Computed values

Formula	Case	Method	Remark	Core-level Zn 2p binding-energy shift (relative to its element's mean in the defect-free film) [eV]
non-crystalline Ga-Zn oxide of metal composition Ga:Zn = 1:1	Zn atom (with a share of the trapped electrons; neighbours O at 2.03, 2.08 and 2.09 Å; nearest metal Ga at 2.50 Å; 1.66 Å from the defect) at an O vacancy holding one H (charge -1; as H on metal; the missing O was bonded to 2 Ga and 1 Zn; nearest metals Zn at 1.7 Å, Ga at 1.7 Å, Ga at 2.1 Å, Zn at 3.4 Å and Ga at 3.5 Å)	LAK ΔSCF on r2SCAN geometries	not checked against measurements; a learned potential made the glass; metals trap two of the electrons; without the cell's charged background, about 0.2 eV higher per unit of positive charge	0.06
non-crystalline In-Zn oxide of metal composition In:Zn = 1:3	Zn atom (with a share of the trapped electrons; neighbours O at 1.95, 2.02 and 2.12 Å; nearest metal Zn at 2.48 Å; 1.62 Å from the defect) at an O vacancy (charge 0; the missing O was bonded to 4 Zn; nearest metals Zn at 1.6 Å, Zn at 1.8 Å, Zn at 1.9 Å, Zn at 2.1 Å and Zn at 3.5 Å)	LAK ΔSCF on r2SCAN geometries	not checked against measurements; a learned potential made the glass	0.12